With r2SCAN+rVV10 with HSE06 band edges, we obtain for Zr on Tb's site in CsTbZnSe3 (space group Cmcm) a zero-phonon transition energy for hole capture by the q = 0 defect of 2.03 eV, a lattice relaxation energy for hole capture by the 0 charge state of 0.34 eV, a mean phonon energy ħω for hole capture at q = 0 of 22 meV, a lower bound to the Huang-Rhys S factor for hole capture at a centre in charge state 0 of 15.5, a classical NMP hole-capture barrier (initial charge state 0) of 2.10 eV and a luminescence band maximum for radiative capture of a hole by the defect with charge 0 of 1.69 eV.